| Formula | System | Method | Remark | E_seg relative to the most stable bulk Ru site (negative = bound) [eV] |
|---|---|---|---|---|
| W transport along the (20-21)/[1-210] symmetric tilt grain boundary in hexagonal close-packed Ru | - | DFT (r2SCAN) | this method missed its lab check | -0.20 |
| Zn diffusion along the coincidence interface of Ru(0001) with Ti-terminated TiN(111) | lattices matched 16:13 by surface cells, in-plane rotation 13.9°, TiN lattice strained to fit by 0.3% and 0.3% | RPBE | the same calculation in r2SCAN missed its lab check; an idealized interface | -0.50 |